Computed values

According to GW (G₀W₀@r2SCAN), F2 O1 Sn2 (C2/m) (start: r²SCAN) has a computed bandgap of 4.38 eV. At the DFT-r2SCAN level, B2 K3 Pd7 (R-3m) shows a computed bandgap of 0.00 eV. According to DFT-HSE06, TbOCl (R-3m) (remark: 4f levels left out) has a computed bandgap of 5.74 eV. According to DFT-HSE06, CaNbO3(OH) (Pc) has a computed bandgap of 4.27 eV. At the DFT-HSE06 level, α-lithium aluminium oxide (R-3m) shows a computed bandgap of 8.47 eV. At the DFT-HSE06 level, NbOF3 (Cmcm) shows a computed bandgap of 4.04 eV. At the G0W0 with spin-orbit coupling level, TeO2 (tellurium(IV) oxide) (P212121) shows a computed bandgap of 4.46 eV. In the lab, TeO2 (amorphous) shows an optical gap of 3.37 eV. According to DFT-HSE06, F5 Hg2 O1 Ta1 (P-1) has a computed bandgap of 4.30 eV.